First-principles data

Ca5Al2N4 (Cmce); DFT-r2SCAN; energy above the ground-state hull 38 meV atom⁻¹; E_coh 4.40 eV per atom; Fermi-level density of states 0.10 per eV per atom; bare electronic specific heat coefficient γ 2.5 mJ/(mol K²); density 2.65 g cm⁻³